DFT results

[r2SCAN+rVV10] Tl₃RuCl₇ (space group #8): electron density of states mass = 13 m_e, effective density of conduction states at 300 K = 1.2e+21 per cm³, distance to the next conduction band of its spin = 0.00 eV, hole mass = 11 m_e, hole density of states mass = 9.3 m_e, effective density of valence states at 300 K = 7.2e+20 per cm³
[r2SCAN] La₂Cu₂GeSi (space group #187): colour CIELAB (L*) = 70, colour CIELAB (a*) = 4, colour CIELAB (b*) = 2, colour CIELAB (C*) = 5
[HSE06] C₂H₅N₃S₂ (space group #4): calculated band gap = 3.18 eV
[r2SCAN] U₂ReSi₃ (space group #194): reflectance (450 nm) = 51 %, reflectance (550 nm) = 54 %, reflectance (633 nm) = 55 %, reflectance (650 nm) = 56 %
[r2SCAN] Sc6Cu5Si (space group Cmmm): mean Bader basin volume (Sc) = 11.5 Å³, mean Bader basin volume (Cu) = 21.9 Å³, mean Bader basin volume (Si) = 26.5 Å³
[r2SCAN] Ba₂Au₄ZnSi₃ (space group #115): interband ε2 (0.5 eV) = 39, interband ε2 (0.75 eV) = 31, interband ε2 (1 eV) = 29, interband ε2 (1.25 eV) = 21, interband ε2 (1.5 eV) = 16, interband ε2 (2 eV) = 18
[r2SCAN+rVV10] CsBi₂Br₇ (space group #2): mean electron effective mass = 1.60 electron masses
[r2SCAN+rVV10] C₁₃H₁₄BrNO₃S (space group #2): mean Bader charge (C) = -0.01 e, mean Bader charge (H) = 0.16 e, mean Bader charge (O) = -1.41 e, mean Bader charge (N) = -1.20 e, mean Bader charge (S) = 3.39 e, mean Bader charge (Br) = -0.10 e
[r2SCAN + SOC] C14H14N4O6 (space group P-1): r2SCAN gap with the coupling = 2.22 eV
[r2SCAN] SrP₂O₆ (space group #14): mean electron effective mass = 0.52 electron masses
[r2SCAN] TmNiP (space group #194): resistivity times mean free path along worst axis = 17.8 ×10⁻¹⁶ Ω m²
[r2SCAN] ScPdPt (space group #63): unscreened plasma energy of free electrons = 5.00 eV, least unscreened plasma energy over polarisations = 4.50 eV, lowest plasmon = 9.02 eV, sunlight absorbed by an opaque piece = 41 %, daylight through a 10 nm film = 24 %, width of hyperbolic range = 0.00 eV